Calculated properties

Formula, Space group, Method, Result
Sc₃P₂Se, I4/mmm, r2SCAN, "electrons per atom (filled shells, Sc 3d) 1.8; band centre from the Fermi level (filled shells, Sc 3d) -3.35 eV; electrons per atom (filled shells, P 3p) 4.1; band centre from the Fermi level (filled shells, P 3p) -3.22 eV; electrons per atom (filled shells, Se 4p) 4.7; band centre from the Fermi level (filled shells, Se 4p) -5.03 eV"
Sb2XeF16, P-1, r²SCAN+rVV10, "electrons per atom (filled shells, F 2p) 5.5; band centre from the valence band top (filled shells, F 2p) -1.86 eV"